DFT results

Na2ScSbSeS3 [Pm] by PBEsol -> mean distance from Se to its 6 nearest neighbours 2.843 Å, mean distance from S to its 6 nearest neighbours 2.785 Å
V5SeS3 [Cm] by r2SCAN -> mean distance from Se to its 6 nearest neighbours 2.508 Å, mean distance from S to its 6 nearest neighbours 2.400 Å
Sc6As2SeS3 [C2] by r2SCAN -> mean distance from Se to its 6 nearest neighbours 2.753 Å, mean distance from S to its 6 nearest neighbours 2.648 Å
SnY4SbSeS [P2/m, #10] by r2SCAN -> mean distance from Se to its 6 nearest neighbours 2.970 Å, mean distance from S to its 6 nearest neighbours 2.909 Å
ordered Sc3AsSe0.5S0.5 [Pm, #6] by r2SCAN -> mean distance from Se to its 6 nearest neighbours 2.673 Å, mean distance from S to its 6 nearest neighbours 2.587 Å
ordered Sn0.25Ge0.75Se0.125S0.375Te0.5 [Pm, #6] by PBEsol -> mean distance from Se to its 6 nearest neighbours 2.881 Å, mean distance from S to its 6 nearest neighbours 2.781 Å
Cd3S2Se [C2/c, #15] by r2SCAN -> mean distance from Se to its 6 nearest neighbours 2.813 Å
V5Se2S2 [C2/m, #12] by r2SCAN -> mean distance from Se to its 6 nearest neighbours 2.526 Å, mean distance from S to its 6 nearest neighbours 2.391 Å
ordered PbS0.25Te0.25Se0.5 [P2_1/m, #11] by HSE06 -> mean distance from Se to its 6 nearest neighbours 3.098 Å, mean distance from Te to its 6 nearest neighbours 3.204 Å
Sn6Te4Se [C2] by r2SCAN -> mean distance from Se to its 6 nearest neighbours 3.071 Å, mean distance from Te to its 6 nearest neighbours 3.167 Å
ordered Sc4CTe0.5Se0.5S [C2/m, #12] by r2SCAN -> mean distance from Se to its 6 nearest neighbours 2.579 Å, mean distance from Te to its 6 nearest neighbours 2.751 Å
Sc5SiSeS3 [Cm, #8] by r2SCAN -> mean distance from Se to its 6 nearest neighbours 2.717 Å, mean distance from S to its 6 nearest neighbours 2.656 Å
ordered ZrTe0.5Se0.5 [Amm2, #38] by r2SCAN -> mean distance from Se to its 6 nearest neighbours 2.794 Å
Sn3PbTe2Se2 [Cmmm, #65] by PBEsol -> mean distance from Se to its 6 nearest neighbours 3.088 Å
Bi3Ca3As2PSeS2 [P1, #1] by HSE06 -> mean distance from Se to its 6 nearest neighbours 3.010 Å
ordered Ga6Te0.5Se2.5S2 [P2/m, #10] by PBEsol -> mean distance from Se to its 6 nearest neighbours 2.721 Å, mean distance from Te to its 6 nearest neighbours 2.808 Å